Simulation summary

Calculations on the reaction Cu(hfac)(cod)* → Cu(cyclo[CCH2CH2CHCHCH2CH2CH])(hfac)* + H* on Al-terminated θ-CuAl2(001) (cod: 1,5-cyclooctadiene, hfac: hexafluoroacetylacetonate) with optB88-vdW//rev-vdW-DF2 (remark: the same calculation in rev-vdW-DF2 missed its lab check; a bond is so stretched that an adsorbate may be little more than its pieces; a lower path, on which other bonds change too, may exist; it probably has a faster way to split) yield a reaction barrier measured from the adsorbed reactant of 1.50 eV. With rev-vdW-DF2, we obtain for the reaction Ru(PhEt)(chd)* → Ru(PhEt)* + chd* on Ru(0001) precovered with 0.6 PhEt per nm² (1.59 nm² cell, PhEt: ethylbenzene, chd: 1,3-cyclohexadiene) (remark: this method missed its lab check on clean surfaces' barriers; the barrier may be too high, as the path starts above the reactants' lowest state; further bonds break past the saddle) a reaction barrier measured from the adsorbed reactant of 4.04 eV and a TS energy vs. gas-phase reactant of 2.38 eV. Calculations on the dissociation of adsorbed CH₂CHNCCH₂ into adsorbed CH₂CNCCH₂ and H on the Co/Si-terminated CoSi₂(110) surface with optB88-vdW//rev-vdW-DF2 (remark: the same calculation in rev-vdW-DF2 missed its lab check; the surface itself rearranges) yield a reaction barrier measured from the adsorbed reactant of 0.96 eV. Calculations on the decomposition of Al(C₂H₅)₃* to Al(C₂H₅)₂* + C₂H₅* on acac-covered Al/Ni-terminated NiAl(110) at 1.2 acac/nm² (1.64 nm² cell, acac: acetylacetonate) with RPBE//rev-vdW-DF2 (remark: the reactant is unbound in this method, so this means little) yield a reaction barrier measured from the adsorbed reactant of 0.26 eV. With r2SCAN+rVV10//rev-vdW-DF2, we obtain for the reaction SiH(CH3)3* → SiH(CH3)2* + CH3* on Mo(110) precovered with 10.7 Si per nm² (1.12 nm² cell) (remark: the same calculation in rev-vdW-DF2 missed its lab check on clean surfaces' barriers) a reaction barrier measured from the adsorbed reactant of 1.11 eV and a TS energy vs. gas-phase reactant of 0.63 eV. Calculations on the reaction Rh(C2H4)2(acac)* → Rh(C2H4)(acac)* + C2H4* on Rh(211) precovered with 7.3 CO per nm² (1.78 nm² cell, acac: acetylacetonate) with optB88-vdW//rev-vdW-DF2 (remark: the same calculation in rev-vdW-DF2 missed its lab check on clean surfaces' barriers; the barrier may be far too high, as the path may not begin at the reactant's lowest pose; a lower path may have been missed; DFT didn't follow the whole path) yield a reaction barrier measured from the adsorbed reactant of 1.50 eV and a TS energy vs. gas-phase reactant of -0.33 eV. With rev-vdW-DF2, we obtain for fluorine loss from adsorbed SiFCH₃ (SiFCH₃* → SiCH₃* + F*) on the Mo/Si-terminated (110) slab of tetragonal MoSi₂ (remark: this method missed its lab check) a reaction barrier measured from the adsorbed reactant of 0.50 eV. Calculations on the reaction Al(CH3)(Cp)* → Al(Cp)* + CH3* on Al/Cu-terminated η2-CuAl(001) (axes b < c < a) with rev-vdW-DF2 (remark: this method missed its lab check) yield a reaction barrier measured from the adsorbed reactant of 0.39 eV.